According to r²SCAN, Ca3IrN3 [Cmcm] has an elastic constant C<sub>44</sub> of 55.2 GPa, an elastic constant C<sub>55</sub> of 48.7 GPa and an elastic constant C<sub>66</sub> of 44.2 GPa.